DFT results

We ran r²SCAN+rVV10 on MgCdSeS in P3m1 (at 300 K) and found that its frequency at 50% cumulative lattice thermal conductivity is 48 cm⁻¹ and its frequency at 90% cumulative lattice thermal conductivity is 139 cm⁻¹.

When Hf₂N₂Se in P-3m1, No. 164 (at a temperature of 600 K) is calculated with DFT-r2SCAN, the frequency at 50% cumulative lattice thermal conductivity is 96 cm⁻¹ and the frequency at 90% cumulative lattice thermal conductivity is 189 cm⁻¹.

We ran DFT-r2SCAN on Co₂Te₄Zn in Fd-3m, No. 227 (at a temperature of 600 K) and found that its frequency at 50% cumulative lattice thermal conductivity is 41 cm⁻¹ and its frequency at 90% cumulative lattice thermal conductivity is 96 cm⁻¹.

When Ca6ZrS8 in Fm-3m (at 600 K) is calculated with DFT-r2SCAN, the frequency at 50% cumulative lattice thermal conductivity is 66 cm⁻¹ and the frequency at 90% cumulative lattice thermal conductivity is 184 cm⁻¹.

We ran r²SCAN+U on InMoO₄ in C2/c, No. 15 (at a temperature of 600 K) and found that its frequency at 50% cumulative lattice thermal conductivity is 72 cm⁻¹ and its frequency at 90% cumulative lattice thermal conductivity is 398 cm⁻¹.

We ran DFT-r2SCAN on AgRhS₄Sn in Imma, No. 74 (at a temperature of 300 K) and found that its frequency at 50% cumulative lattice thermal conductivity is 38 cm⁻¹ and its frequency at 90% cumulative lattice thermal conductivity is 128 cm⁻¹.

When Be₂Te₃Zn in Cc, No. 9 (at a temperature of 300 K) is calculated with DFT-r2SCAN, the frequency at 50% cumulative lattice thermal conductivity is 39 cm⁻¹ and the frequency at 90% cumulative lattice thermal conductivity is 106 cm⁻¹.

When Fe₂ScSi₂ in Pbcm, No. 57 (at a temperature of 300 K) is calculated with DFT-r2SCAN, the frequency at 50% cumulative lattice thermal conductivity is 112 cm⁻¹ and the frequency at 90% cumulative lattice thermal conductivity is 229 cm⁻¹.